DFT results

When tetragonal gallium aluminum phosphide (Ga2AlP3) (I-4m2, #119) (at 2 GPa) is calculated with DFT-LDA, the calculated band gap is 1.48 eV.